{"compound": "C2Sc3Tl2V3", "space_group": "P-4m2", "system": "(110) biaxial strain, ε = -0.5%", "method": "PBE", "DOS within ~0.2 eV of EF [states/eV per atom]": 0.556, "spin polarization P close to the Fermi level [%]": -9.67, "largest on-site spin moment [μB]": 1.062, "energy difference ΔE with respect to the unstrained lattice [meV atom⁻¹]": 0.710, "average in-plane stress (tensile positive) [GPa]": -1.262}